According to r²SCAN+rVV10, the band of the Si-O stretch of OH bonded to Si (mixed with the motion of the slab's own bonds; one mode per cell) at the reacting site before the step O-HfCl3* + H → O-HfCl2* + HCl (earlier: HfCl4 binds at O-H and loses Cl as HCl) on α-cristobalite SiO2(101) with a single-silanol density of 4.9 nm⁻² (lateral cell size 1.6 nm²) (remark: not checked against measurements) has an IR intensity per cell with the field normal to the surface of 23 km/mol.
At the rev-vdW-DF2 level, the band of the bend of OH bonded to two Hf (mixed with the Hf-O stretch of OH bonded to two Hf; the 5th highest in wavenumber of 5 such; 5 modes per cell) at the reacting site after the step O-H* + O-HfCl3* → (O)2HfCl2* + HCl (earlier: HfCl4 binds at O-H and loses Cl as HCl) on amorphous HfO2 with a surface OH density of 6.7 nm⁻² (lateral cell size 1.2 nm²) (remark: not checked against measurements; one small patch, and a learned potential made the glass; the product may have lower forms) shows an IR intensity per cell with the field normal to the surface of 110 km/mol.
According to PBEsol, the band of the antisymmetric Si-N stretch of NH bonded to two Si (one mode per cell) at the reacting site after the step N-H* + MoF6 → N-MoF5* + HF on (0001) face of beta-Si3N4 carrying 6.0 NH2 sites and 6.0 NH sites per nm² (lateral cell size 1.5 nm²) (remark: not checked against measurements; other bonds also changed, which the equation doesn't show; the product may have lower forms; less sure, as it couples to atoms that were held) has an IR intensity per cell with the field normal to the surface of 1.7 km/mol.
At the PBEsol level, the band of the antisymmetric N-C stretch of CH3 bonded to N (one mode per cell) at the reacting site after the step SiMe3(NMe2) → SiMe3* + NMe2* on clean p(2×2)-reconstructed Si(100) surface with asymmetric dimers (lateral cell size 1.2 nm²) (remark: not checked against measurements; the product may have lower forms; rough, from few k-points) shows an IR intensity per cell summed over both in-plane directions of 190 km/mol.
According to rev-vdW-DF2, the band of the Si-O stretch of OH bonded to Ga and Si (one mode per cell) at the reacting site after the step O-SiH2(NHtBu)* + H2O → O-SiH2(OH)* + tBuNH2 (earlier: SiH2(NHtBu)2 binds at O-H and loses NHtBu as tBuNH2) on amorphous InGaZnO4 with a surface OH density of 6.9 nm⁻² (lateral cell size 1.2 nm²) (remark: not checked against measurements; one small patch, and a learned potential made the glass; the product may have lower forms) has an IR intensity per cell with the field normal to the surface of 55 km/mol.